a polar Pca2_1 Hf0.5Zr0.5O2(001) slab between the Ti faces of two TiN(111) electrodes shorted together (8 cation planes thick, ordered alloy, rock-salt TiN strained to fit the film, abrupt single-domain model, polarization counted from cubic fluorite, with 1/2 F added for each outermost cation at its top interface, polarized away from the top interface, at the interface that the polarization points away from) was studied in r2SCAN+rVV10 (remark: not checked against measurements), where its density of atomic contacts across the interface between film-side O and electrode-side Ti equals 22.7 per nm², its shortest contact distance between film O and electrode Ti atoms equals 2.04 Å, its mean separation of film O and electrode Ti atoms in contact across the interface equals 2.18 Å, its density of atomic contacts across the interface between film-side F and electrode-side Ti equals 6.3 per nm², its shortest contact distance between film F and electrode Ti atoms equals 2.04 Å and its mean separation of film F and electrode Ti atoms in contact across the interface equals 2.17 Å.